| Compound | Space group | Method | Enthalpy of mixing ΔH_mix from the F-43m end members GaP and GaSb [meV per atom] |
|---|---|---|---|
| ordered GaSb0.25P0.75 | P-43m | PET-MAD-S 1.6 (machine-learned potential) | 66.12 |